{"formula": "PrTiN2", "sg": "Pmmn", "xc": "DFT (r2SCAN)", "shear elastic modulus [GPa]": 97, "tensile modulus [GPa]": 245}
{"formula": "SrAlSiN3", "sg": "Pmc21", "xc": "DD-r2SCANH with spin-orbit coupling", "excess of the smallest direct bandgap over the fundamental bandgap at the DD-r2SCANH level [eV]": 0.03}
{"formula": "ordered Zr0.75Ti0.25O2", "sg": "I-42m", "case": "(001) face", "xc": "DFT (r2SCAN)", "remark": "on the second side of (001), next to O, Ti and Zr", "adsorption energy ΔE_ads of H2 dissociated into neighboring fragments, calculated with r2SCAN [eV]": 0.28}
{"formula": "CaHf3N4", "sg": "I4/mmm", "case": "(001) face", "xc": "r2SCAN+rVV10", "surface energy γ [J/m^2]": 1.7}